Simulation summary

We ran r2SCAN on Sr3WO6 (R-3) (remark: without LO-TO splitting) and found that its highest zone-center phonon frequency is 785 cm⁻¹.

When Fe4LuBaO7 (P21) is calculated with r2SCAN+U and HSE06 (remark: signs depend on the cell's orientation), the piezoelectric stress coefficient (e34) is 0.71 C/m² and the piezoelectric stress coefficient (e36) is 0.44 C/m².

When CN$_{2}$Zr$_{3}$ (P$\bar{3}$m1, trigonal) is calculated with r2SCAN, the highest phonon energy is 77 meV.

We ran r2SCAN on the Pd-Pt-Sn compound PdPt$_{2}$Sn$_{4}$ (R$\bar{3}$m, rhombohedral) and found that its plasma energy is 6.2 eV, its root mean square Fermi speed is 1.01 ×10⁶ m/s, its states of both spins at Fermi level is 0.31 per eV per atom, its electron phonon coupling lambda is 0.40, its transport electron phonon coupling is 0.39 and its phonon energy below which half of the transport coupling lies is 8.6 meV.

When the Mg-Ag-Au compound MgAgAu$_{2}$ (I4/mmm, tetragonal) is calculated with r2SCAN, the phonon energy below which half of the resistivity at 77 K lies is 8.0 meV.

When the Ba-Pt compound Ba$_{2}$Pt (R$\bar{3}$m, rhombohedral) is calculated with r2SCAN+rVV10, the rms displacement at 298 K (Ba, c) is 0.161 Å, the rms displacement at 298 K (Ba, perpendicular to c) is 0.144 Å, the rms displacement at 298 K (Pt, c) is 0.181 Å and the rms displacement at 298 K (Pt, perpendicular to c) is 0.138 Å.

When CuCo4InSe8 (F-43m) is calculated with r2SCAN, the mean longitudinal polar phonon is 20 meV.

When aragonite-type praseodymium borate (calculated at 600 K) is calculated with r2SCAN, the lattice thermal conductivity (a) is 2.4 W/(m K), the lattice thermal conductivity (b) is 2.3 W/(m K) and the lattice thermal conductivity (c) is 2.4 W/(m K).